Compound, Method, Interface dipole Δ [eV]
rhombohedral LaAlO3(01-12) on GeAsSe(001), r2SCAN+rVV10, -0.625
CaF2(111) on hexagonal ZnS(0001)A [4H polytype], r2SCAN+rVV10, -0.968
"F-43m GaP(110) on Cmcm InPO4(001), fit 3", r2SCAN+rVV10, 0.344
"SrF2(110) on ZnGa2O4(100), lattice match 2", r2SCAN+rVV10, -2.23